We ran r2SCAN+rVV10 on the reaction O-Ge(OEt)3* + Se(SiMe3)2 → O-Ge(OEt)2(Se(SiMe3))* + SiMe3(OEt) (ligand swap with a co-reactant; following O-H* + Ge(OEt)4 → O-Ge(OEt)3* + EtOH; the grafted Ge is bonded to one O of the surface) on α-cristobalite SiO2(101) with 4.9 single silanols per nm² (1.63 nm² cell) (remark: not checked against measurements) and found that its reactant adsorption energy (negative if bound) is -0.69 eV, its ΔE_rxn (separated reactants → separated products) is -0.66 eV, its ΔE from infinitely separated reactants to infinitely separated products for the best of the sites tested is -0.85 eV, its reaction energy ΔE from non-interacting reactants to adsorbed products, desorption not included is -1.06 eV and its gaseous product desorption energy is 0.40 eV.
We ran RPBE//r2SCAN+rVV10 on the etch step Cl2(g) → Cl (on a further Ge) + Cl (on a further Ge), with the surface's Ge-Ge and Ge-Ge parted, and Ge-F formed (the first reaction of Cl2 near the Ge-Ge back bond of (*Ge)GeF3; once the site has reacted with 2 F2) on Ge(111) covered by 1 ML F (one per top Ge atom) (1.25 nm² cell) (remark: not checked against measurements; an adsorbed atom starts beneath the surface) and found that its adsorption energy before reaction (negative if bound) is 0.58 eV.